{"compound": "gas-phase reaction P(NEt2)3 → P(NEt2)2 + NEt2", "method": "r2SCAN-D4//PBE0-D3(BJ)", "remark": "not checked against measurements", "DH_298 (bond dissociation enthalpy) [kJ/mol]": 242.1}
{"compound": "gas-phase reaction Hf(NMe2)3(hmds) → Hf(NMe2)3 + hmds", "system": "hmds: bis(trimethylsilyl)amido", "method": "ωB97M(2)//PBE0-D3(BJ)", "remark": "not checked against measurements", "DH_298 (bond dissociation enthalpy) [kJ/mol]": 496.0}
{"compound": "gas-phase reaction NHCl2 → NHCl + Cl", "method": "ωB97M(2)//PBE0-D3(BJ)", "remark": "not checked against measurements", "DH_298 (bond dissociation enthalpy) [kJ/mol]": 198.5}
{"compound": "gas-phase reaction MoO2(Me-amd)2 → MoO(Me-amd)2 + O", "system": "Me-amd: N,N'-dimethylacetamidinato", "method": "CCSD(T)//PBE0-D3(BJ)", "remark": "not checked against measurements", "DH_298 (bond dissociation enthalpy) [kJ/mol]": 498.3}
{"compound": "gas-phase reaction GaMe2(OEt) → GaMe(OEt) + Me", "method": "ωB97M(2)//PBE0-D3(BJ)", "remark": "not checked against measurements", "DH_298 (bond dissociation enthalpy) [kJ/mol]": 317.8}
{"compound": "gas-phase reaction Mo(NtBu)2H2 → Mo(NtBu)2H + H", "method": "ωB97M(2)//PBE0-D3(BJ)", "remark": "not checked against measurements", "DH_298 (bond dissociation enthalpy) [kJ/mol]": 305.6}
{"compound": "gas-phase reaction LiI → Li + I", "method": "CCSD(T)//PBE0-D3(BJ)", "remark": "not checked against measurements", "DH_298 (bond dissociation enthalpy) [kJ/mol]": 337.9}
{"compound": "gas-phase reaction Ti(NHMe)4 → Ti(NHMe)3 + NHMe", "method": "CCSD(T)//PBE0-D3(BJ)", "remark": "not checked against measurements", "DH_298 (bond dissociation enthalpy) [kJ/mol]": 353.6}
{"compound": "gas-phase reaction SiHMe3 → SiHMe2 + Me", "method": "r2SCAN-D4//PBE0-D3(BJ)", "DH_298 (bond dissociation enthalpy) [kJ/mol]": 352.7}
{"compound": "gas-phase reaction SiCl3(NHtBu) → SiCl3 + NHtBu", "method": "PBE0-D3(BJ)", "remark": "not checked against measurements", "DH_298 (bond dissociation enthalpy) [kJ/mol]": 416.2, "reaction entropy at 298 K and 1 bar [J/(mol K)]": 194}
{"compound": "gas-phase reaction Zn(dmamp)2 → Zn(dmamp) + dmamp", "system": "dmamp: 1-dimethylamino-2-methyl-2-propoxo", "method": "PBE0-D3(BJ)", "remark": "not checked against measurements", "DH_298 (bond dissociation enthalpy) [kJ/mol]": 388.7, "reaction entropy at 298 K and 1 bar [J/(mol K)]": 232}
{"compound": "the gas-phase reaction ScCl3(py) → ScCl3 + pyridine", "system": "py: pyridine", "method": "ωB97M(2)//PBE0-D3(BJ)", "remark": "not checked against measurements", "DH_298 (bond dissociation enthalpy) [kJ/mol]": 172.8}
{"compound": "gas-phase reaction Al(dmp)3 → Al(dmp)2 + dmp", "system": "dmp: 3-dimethylaminopropyl", "method": "r2SCAN-D4//PBE0-D3(BJ)", "remark": "not checked against measurements", "DH_298 (bond dissociation enthalpy) [kJ/mol]": 300.4}
{"compound": "gas-phase reaction TaHF4 → TaF4 + H", "method": "CCSD(T)//PBE0-D3(BJ)", "remark": "not checked against measurements", "DH_298 (bond dissociation enthalpy) [kJ/mol]": 290.1}
{"compound": "gas-phase reaction CdEt → Cd + Et", "method": "PBE0-D3(BJ)", "DH_298 (bond dissociation enthalpy) [kJ/mol]": 30.1, "reaction entropy at 298 K and 1 bar [J/(mol K)]": 113}
{"compound": "gas-phase reaction Hf(OMe)4(NCMe) → Hf(OMe)4 + MeCN", "system": "NCMe: acetonitrile", "method": "PBE0-D3(BJ)", "remark": "not checked against measurements", "DH_298 (bond dissociation enthalpy) [kJ/mol]": 25.2, "reaction entropy at 298 K and 1 bar [J/(mol K)]": 123}
{"compound": "the gas-phase reaction SiPhCl3 → SiCl3 + Ph", "method": "CCSD(T)//PBE0-D3(BJ)", "remark": "not checked against measurements", "DH_298 (bond dissociation enthalpy) [kJ/mol]": 429.8}
{"compound": "the gas-phase reaction ZrF2Cl2 → ZrFCl2 + F", "method": "r2SCAN-D4//PBE0-D3(BJ)", "remark": "not checked against measurements", "DH_298 (bond dissociation enthalpy) [kJ/mol]": 639.3}
{"compound": "gas-phase reaction SbMe2(NMe2) → SbMe2 + NMe2", "method": "r2SCAN-D4//PBE0-D3(BJ)", "remark": "not checked against measurements", "DH_298 (bond dissociation enthalpy) [kJ/mol]": 196.2}
{"compound": "gas-phase reaction VO(NEt2)3 → VO(NEt2)2 + NEt2", "method": "r2SCAN-D4//PBE0-D3(BJ)", "remark": "not checked against measurements", "DH_298 (bond dissociation enthalpy) [kJ/mol]": 286.6}
{"compound": "the gas-phase reaction Zr(NCO)4 → Zr(NCO)3 + NCO", "method": "ωB97M-V//PBE0-D3(BJ)", "remark": "not checked against measurements", "DH_298 (bond dissociation enthalpy) [kJ/mol]": 493.7, "Gibbs free energy of reaction at 298 K and 1 bar [kJ/mol]": 440, "Gibbs free energy of reaction at 500 K and 1 bar [kJ/mol]": 402, "Gibbs free energy of reaction at 700 K and 1 bar [kJ/mol]": 364}
{"compound": "the gas-phase reaction TaCl3(NH2)2 → TaCl2(NH2)2 + Cl", "method": "ωB97M(2)//PBE0-D3(BJ)", "DH_298 (bond dissociation enthalpy) [kJ/mol]": 395.0}
{"compound": "gas-phase reaction SiCl(OiPr)3 → SiCl(OiPr)2 + OiPr", "method": "ωB97M(2)//PBE0-D3(BJ)", "remark": "not checked against measurements", "DH_298 (bond dissociation enthalpy) [kJ/mol]": 525.2}
{"compound": "gas-phase reaction InMe2(NEtMe) → InMe2 + NEtMe", "method": "ωB97M(2)//PBE0-D3(BJ)", "remark": "not checked against measurements", "DH_298 (bond dissociation enthalpy) [kJ/mol]": 270.7}
{"compound": "gas-phase reaction GaBr3(NMe3) → GaBr3 + NMe3", "method": "PBE0-D3(BJ)", "remark": "this method missed its lab check", "DH_298 (bond dissociation enthalpy) [kJ/mol]": 148.0, "reaction entropy at 298 K and 1 bar [J/(mol K)]": 176}
{"compound": "gas-phase reaction SiH2 → SiH + H", "method": "r2SCAN-D4//PBE0-D3(BJ)", "DH_298 (bond dissociation enthalpy) [kJ/mol]": 309.8}
{"compound": "gas-phase reaction TaCl5(py) → TaCl5 + pyridine", "system": "py: pyridine", "method": "ωB97M(2)//PBE0-D3(BJ)", "remark": "not checked against measurements", "DH_298 (bond dissociation enthalpy) [kJ/mol]": 128.2}
{"compound": "gas-phase reaction SnMe3(NCO) → SnMe3 + NCO", "method": "r2SCAN-D4//PBE0-D3(BJ)", "remark": "not checked against measurements", "DH_298 (bond dissociation enthalpy) [kJ/mol]": 390.1}
{"compound": "the gas-phase reaction SnF4(CO) → SnF4 + CO", "method": "ωB97M(2)//PBE0-D3(BJ)", "remark": "not checked against measurements", "DH_298 (bond dissociation enthalpy) [kJ/mol]": 23.1}
{"compound": "gas-phase reaction Zr(CH2tBu)Cl3 → ZrCl3 + CH2tBu", "method": "ωB97M(2)//PBE0-D3(BJ)", "remark": "not checked against measurements", "DH_298 (bond dissociation enthalpy) [kJ/mol]": 283.5}
{"compound": "gas-phase reaction SnMe2F2 → SnMeF2 + Me", "method": "ωB97M(2)//PBE0-D3(BJ)", "DH_298 (bond dissociation enthalpy) [kJ/mol]": 295.0}
{"compound": "gas-phase reaction SnHBr3 → SnHBr2 + Br", "method": "PBE0-D3(BJ)", "DH_298 (bond dissociation enthalpy) [kJ/mol]": 303.1, "reaction entropy at 298 K and 1 bar [J/(mol K)]": 146}